Computed values

* near-interface Si vacancy in SiO₂/Si₀.₅Ge₀.₅(001) with the Si₀.₅Ge₀.₅ strained to match Si, z = 2.2 Å into Si₀.₅Ge₀.₅, with z = 0 at interface 1, site surrounded by 2 Ge and 2 Si nearest neighbours: HSE06 (remark: one site in one model) total spin magnetic moment (q = -2) 0.00 μB, shortest distance between neighbouring atoms across the vacancy, Si-Ge, charge state -2 2.56 angstrom
* one N atom on unsupported monolayer graphene containing a six-atom ring vacancy with substitutional O at its 6 edge sites, at the energetically deepest site: rev-vdW-DF2 on r2SCAN+rVV10 geometries (remark: bonds of the sheet break open; new bonds form within the sheet) total magnetic moment 1 μB
* Si dangling bond (backed by two Si and one O) with added OH near the interface of SiO2 on Si0.75Ge0.25(001) strained to Si, Si₀.₇₅Ge₀.₂₅ side of interface 2, d = 0.8 Å: HSE06 (remark: one site in one model) total spin magnetic moment (q = 0) 0.00 μB
* H-decorated O vacancy near the interface of amorphous La₂O₃ on amorphous SiO₂, a-SiO₂ side of interface 1, d = 6.0 Å: HSE06 (remark: one site in one model; the passivant doesn't stay bonded at the defect; its depth differs with its charge) total spin magnetic moment (q = +3) 0.00 μB, nearest-neighbor distance of the H atom, to O, charge state +3 0.964 angstrom, partial charge of the hydrogen atom from intrinsic atomic orbitals, charge state +3 0.41 e
* H_i near Al₂O₃/In-terminated InAs(001), 7.1 Å into the InAs from interface 1, the upper cation-terminated (001) face of InAs against Al2O3, bonded to 1 As at charge +1, bonded to 1 In at charge -1: HSE06 (remark: one site in one model) total spin magnetic moment (q = +1) 0.00 μB, nearest-neighbor distance of the H atom, to As, charge state +1 1.528 angstrom, partial charge of the hydrogen atom from intrinsic atomic orbitals, charge state +1 -0.05 e
* As vacancy near the pseudomorphic In₀.₅Ga₀.₅As/InP(001) interface, z = 6.6 Å into In₀.₅Ga₀.₅As, with z = 0 at interface 1, site surrounded by 2 Ga and 2 In nearest neighbours: HSE06 (remark: one site in one model) total spin magnetic moment (q = +2) 1 μB, d_min(In–In) across the vacancy, q = +2 3.93 angstrom, Hirshfeld spin population of the most spin-polarized atom, In, charge state +2 0.25 μB
* nitrogen vacancy (V_N) close to the interface between amorphous Al₂O₃ and amorphous Si₃N₄, d = 4.1 Å from interface 2 into a-Si₃N₄, local coordination 2 × Si: HSE06 (remark: one site in one model) total spin magnetic moment (q = 0) 1 μB, d_min(Si–Si) across the vacancy, q = 0 2.50 angstrom, Hirshfeld spin population of the most spin-polarized atom, Si, charge state 0 0.54 μB
* B-substituted Si dangling-bond site (two Si and one O back-bonds) near the HfSiO₄/Si(001) interface, bottom interface Si(001)/HfSiO₄, no. 2, 0.6 Å on the Si side: HSE06 (remark: one site in one model) total spin magnetic moment (q = 0) 0.00 μB, nearest-neighbor distance of the B atom, to O, charge state 0 1.347 angstrom, partial charge of the boron atom from intrinsic atomic orbitals, charge state 0 0.02 e